First-principles data

Within DFT-r2SCAN, Ba6IrSb in R3 is found to have a shear modulus of 3 GPa and an E of 9 GPa.
Within r²SCAN+D4, (BF3)(CF4)2(SeF4) in P1 is found to have a shear modulus of 3 GPa and an E of 8 GPa.
Within DFT-r2SCAN, Th2CN in R-3m is found to have a shear modulus of 88 GPa and an E of 226 GPa.
Within r²SCAN+U, CuNi3O4 in I4/mmm is found to have a shear modulus of 92 GPa and an E of 239 GPa.
Within r²SCAN+rVV10, Ba4Bi2Cd2O10(O2) in Amm2 is found to have a shear modulus of 37 GPa and an E of 99 GPa.
CuYbO2 in R-3m, #166 was studied in r²SCAN+U, where its shear modulus equals 36 GPa and its E equals 99 GPa.
TiC in P63/mmc, #194 was studied in DFT-r2SCAN, where its shear modulus equals 153 GPa and its E equals 383 GPa. Measurements on TiC (face centered cubic, Fm-3m) find a shear modulus of 186 GPa. Measurements on TiC (fcc, Fm-3m) find a Young's modulus of 451 GPa.
Within r²SCAN+U, Na6Cu3Ti2SnO12 in C2/m is found to have a shear modulus of 65 GPa and an E of 163 GPa.